Computed values

Crystal  System  Functional  Remark  Result
amorphous In-Ga-O with In:Ga = 3:1  O atom (neighbours Ga at 1.85 Å (which has 4 O), In at 2.12 Å (5 O), In at 2.14 Å (7 O)), non-defective cell, melt-quench realization 5  HSE06 ΔSCF on r²SCAN geometries  not checked against measurements; a learned potential made the glass  O 1s binding energy relative to the average for oxygen in the defect-free film 0.01 eV
cyclo[C(CHCH3)CH(O)CHCHCH](ads) + O(ads) → cyclo[C(CHCH2)CH(O)CHCHCH](ads) + OH(ads) on Rh(100)  -  harmonic transition-state theory on rev-vdW-DF2  this method missed its lab check on barriers  lg(k_f/s⁻¹) at 200 °C, site-normalised, unit coverages 2.3; lg(k_f/s⁻¹) at 300 °C, site-normalised, unit coverages 4.1; lg(k_f/s⁻¹) at 400 °C, site-normalised, unit coverages 5.3; log10(k_rev/s⁻¹) at 300 °C, per site at unit coverages 1.4